{"compound": "bcc iron", "space_group": "Im3̄m", "system": "(110) surface plane, thickness t = 5.9 Å", "experiment": "work function = 5 eV (single crystal, (110) face, clean surface)", "method": "RPBE", "work function Φ [eV]": 4.70}
{"compound": "CoWP", "space_group": "Pnma", "system": "(001) surface plane, thickness t = 10.0 Å", "method": "r2SCAN", "remark": "doubtful: the average over energy may be far from the value at the Fermi level itself, and can even change the other way", "mean density of states in a window of roughly ±0.2 eV centred on E_F [states/eV per atom]": 0.575}
{"compound": "Bi2TeSe2", "space_group": "C2/m", "system": "sheet, 1 layer", "method": "PBE+D3(BJ)", "directionally averaged hole effective mass (harmonic mean) [m_e]": 0.387}
{"compound": "Rb2Pd3Se4", "space_group": "Fddd", "system": "(010) surface, 11.1 Å film", "method": "PET-OMAD-S (machine-learned potential)", "surface energy per unit area [J m⁻²]": 0.69}
{"compound": "Nb₆AlSn", "space_group": "Pm3̄", "method": "r2SCAN", "cell parameter a [angstrom]": 5.241, "theoretical density [g/cm³]": 8.112, "mean nearest-neighbour distance [angstrom]": 2.629, "average distance between Sn and its 12 nearest neighbours [angstrom]": 2.950}
{"compound": "δ-tungsten mononitride", "space_group": "P6̄m2", "system": "Sb_W center, 25% Sb doping", "method": "optB88-vdW", "mean density of states in a window of roughly ±0.4 eV centred on E_F [states/eV per atom]": 0.366}
{"compound": "K₄Na₄SiGe₃As₈", "space_group": "C2", "method": "LDA", "remark": "doubtful: it includes the strain energy of another functional's geometry", "E_mix (ref. KNaGeAs₂ and KNaSiAs₂, both Ima2) [meV per atom]": 0.437}
{"compound": "monoclinic sodium carbonate", "system": "Al_C center, 1 out of 8", "method": "PET-OMat-S+D3(BJ) (machine-learned potential)", "substitution energy [eV]": 0.57}
{"compound": "Cu2NF", "space_group": "P-4m2", "system": "O substituting for F, 12.5% O", "method": "r2SCAN", "cell parameter a [angstrom]": 2.885, "c lattice constant [angstrom]": 5.486, "average bond length at the dopant site (4 nearest neighbors) [angstrom]": 1.978, "change in cell volume per atom [%]": -1.614}
{"compound": "ilmenite-type ZnGeO3", "space_group": "R-3", "system": "Cr substituting for Ge, 25% Cr", "method": "PBE+U", "net spin magnetic moment per cell [μB]": 2, "largest single-site spin moment (m_max) [μB]": 2.049}
{"compound": "Sb₄Te₅Se", "system": "2D sheet", "method": "PBE+D3", "alloy formation energy referenced to the corresponding Sb₂Se₃ and Sb₂Te₃ sheets [meV per atom]": -4.931}
{"compound": "L12 Fe₃Ga", "system": "(111) surface plane, thickness t = 8.3 Å", "method": "PBEsol", "surface energy per unit area [J m⁻²]": 2.18}
{"compound": "TiMoGe₂Si₂", "space_group": "F222", "method": "PBE", "cell parameter a [angstrom]": 4.829, "b-axis length [angstrom]": 8.517, "c lattice constant [angstrom]": 8.662, "theoretical density [g/cm³]": 6.436, "mean nearest-neighbour distance [angstrom]": 2.562, "minimum nearest-neighbour distance [angstrom]": 2.543}
{"compound": "double perovskite barium magnesium rhenium oxide", "system": "v_O× center, 30-atom cell, μ_i = μ_i(pure element)", "method": "PBE", "formation enthalpy [eV]": 4.92}
{"compound": "Sc₂BiO₄Br", "space_group": "P4/mmm", "system": "(101) surface plane, thickness t = 7.2 Å", "method": "PBE", "surface energy per unit area [J m⁻²]": 0.49}
{"compound": "Zr₂NiZnGe₂", "space_group": "Immm", "system": "(010) surface plane, thickness t = 3.8 Å", "method": "PBEsol", "mean density of states in a window of roughly ±0.2 eV centred on E_F [states/eV per atom]": 0.916}
{"compound": "alpha-lithium gallate", "system": "(112̄0) surface plane, thickness t = 4.3 Å", "method": "LDA", "ionisation energy [eV]": 5.75}
{"compound": "Cd₂SSe", "space_group": "P3m1", "method": "PET-OMAD-S+D3(BJ) (machine-learned potential)", "formation energy per atom [eV per atom]": -0.57}
{"compound": "Ga₂SeS", "space_group": "Cm", "system": "2D sheet, 4 ML", "method": "PBE0@PBE", "theoretical bandgap [eV]": 2.75}
{"compound": "In₄Sb₃As", "space_group": "P4̄3m", "system": "Se_As center, 1 out of 4", "method": "PBE", "cell parameter a [angstrom]": 6.551, "average bond length at the dopant site (4 nearest neighbors) [angstrom]": 2.860, "change in cell volume per atom [%]": 1.059}
{"compound": "ZrHfO₄", "space_group": "I4₁/a", "method": "HSE06@PBE", "theoretical bandgap [eV]": 6.28}
{"compound": "ZnGaAlO₄", "space_group": "Imma", "system": "In_Zn center, 1 out of 4", "method": "r2SCAN", "substitution energy [eV]": 2.44}
{"compound": "Li₂AgSn₂", "space_group": "I4₁/amd", "system": "(001) surface plane, thickness t = 5.0 Å", "method": "PBEsol", "mean nearest-neighbour distance [angstrom]": 2.701, "distance between the top and bottom atomic planes of the slab [angstrom]": 3.298, "minimum nearest-neighbour distance [angstrom]": 2.629}
{"compound": "tungsten disilicide (WSi₂)", "system": "(101) slab, thickness: approx. 9 Å", "method": "PBE", "work function Φ [eV]": 5.06}